Calculated properties

compound	symmetry	case	theory	remark	result
Lu2CN2O2	P63/mmc, No. 194	-	SevenNet-l3i5 (machine-learned potential)	-	G_Hill 37.03 GPa; VRH Young's modulus 101.8 GPa; elastic constant C11 195.2 GPa; elastic constant C12 97.26 GPa; elastic constant C13 97.04 GPa; elastic constant C33 257.6 GPa
La4CS2	Cmmm	-	r2SCAN+SOC	-	volume 28 Å3/atom
Mg2RuGa3	R-3m, No. 166	-2% biaxial strain in the (0001) plane	r2SCAN+D3(BJ)+SOC	-	D(E) averaged from about 0.2 eV below to about 0.2 eV above EF 0.339 states/eV per atom; E_strain 8.285 meV per atom; average in-plane stress (tensile positive) -4.350 GPa
Cs2Ba2BiSb	P-4m2	-	PBEsol	doubtful	one-third of the trace of the high-frequency dielectric tensor 6.962; mean long-wavelength refractive index 2.639